WS₂ (tungsten disulphide), isolated sheet, -2% equibiaxial in-plane strain
functional: DFT (PBE)
strain-induced change in total energy: 13.83 meV atom⁻¹
average in-plane stress (tensile positive): -3.836 N/m